Formula  Symmetry  Case  Functional  Remark  Result
amorphous Ga2O3  -  O atom (bonded to 3 Ga; 2.60 Å from the defect) at an O vacancy (charge +2; the missing O was bonded to 3 Ga; nearest metals Ga at 1.8 Å, Ga at 2.2 Å, Ga at 2.4 Å, Ga at 2.4 Å and Ga at 3.2 Å)  r²SCAN  not checked against measurements; a learned potential made the glass; includes a lasting rearrangement of the glass; without the cell's charged background, about 0.2 eV higher per unit of positive charge; with the core hole its sign may differ  initial-state O 1s binding-energy shift (relative to its element's mean in the defect-free film) 0.50 eV; initial-state O 1s binding-energy shift (relative to the same atom without the defect) 0.49 eV
one Ag atom on unsupported 1H-MoS2 monolayer at 6% biaxial tensile strain with a closest pair of S vacancies split between the two faces  -  where it lands  r²SCAN+rVV10  this method missed its lab check  distance from the sheet's mid-plane 1.94 Å
wurtzite Al0.67Sc0.33N with Y on 16.7% of the cation sites  -  (0001) film at -3% biaxial strain, one quasi-random Al24Sc16Y8N48 cell, single domain  DFT-LDA  not checked against measurements  piezoelectric constant e33 2.33 C/m²; piezoelectric constant e31 -0.84 C/m²; piezoelectric constant e15 -0.49 C/m²; piezoelectric constant e31,f of a clamped film -2.47 C/m²
surface reaction CH3CH2I_ads → CH2CH2I_ads + H_ads on single-crystal Mo(110)  -  -  harmonic transition-state theory on r²SCAN+rVV10//rev-vdW-DF2  the same calculation in rev-vdW-DF2 missed its lab check on barriers; the path may rise further; only an estimate, as no saddle converged; further bonds break past the saddle  log10 of the forward rate constant in s⁻¹ (200 °C) 10.5; log10 of the forward rate constant in s⁻¹ (300 °C) 10.7; log10 of the forward rate constant in s⁻¹ (400 °C) 11.0; log10 of the reaction probability per collision from the gas (300 °C) 0.0
Ga and La co-doped wurtzite AlN (16.7% and 16.7% of cation sites, respectively)  -  stress-free, one quasi-random Al32Ga8La8N48 cell, single domain  r²SCAN+rVV10  -  clamped-ion piezoelectric constant e33 -0.67 C/m²; internal-strain part of the piezoelectric constant e33 1.84 C/m²; clamped-ion elastic constant C33 396 GPa
clean Ru(0001) surface  -  reaction Ru(cymene)(chd) → C16H21Ru* + H* (by C-H scission; Ru(cymene)(chd) = (1,3-cyclohexadiene)(p-cymene)ruthenium), 1.01 nm² cell, gas at 10 Pa  transition-state theory on r²SCAN+rVV10  this method missed its lab check on sticking probabilities; a higher saddle may lie on the way; assumes that the H is carried off; crowded by its periodic images; the adsorbed molecule has a nearly broken bond; with estimated vibrations  log10 of the net rate per site in s⁻¹, ignoring competing reactions (150 °C) 2.4; log10 of the net rate per site in s⁻¹, ignoring competing reactions (250 °C) 3.9; log10 of the net rate per site in s⁻¹, ignoring competing reactions (350 °C) 4.1; log10 of the net rate per site in s⁻¹, ignoring competing reactions (450 °C) 4.0
corundum (alumina)  -  Se atom occupying an O lattice site (SeO), net spin 0 μB at charge +6 and 1 μB at charge +5  r²SCAN  it has rearranged away from the named sites; an unsure charge correction; one charge would lose its carrier to a band; such barriers missed their lab check, and real ones can be far lower  classical capture barrier from the configuration-coordinate curves (hole capture at charge +5) 0.78 eV; Marcus capture barrier (hole capture at charge +5) 0.76 eV
RuAl  Pm-3m  free-standing 0.95 nm diameter [100] nanowire, 16 atoms per repeat, as Al8Ru8  RPBE on rescaled r²SCAN geometries  functionals differ widely on its moments  largest atomic magnetic moment 0.42 μB; lowest atomic magnetic moment (negative if opposed to the largest) 0.00 μB; net sum of the atomic magnetic moments (per 16-atom cell) 1.30 μB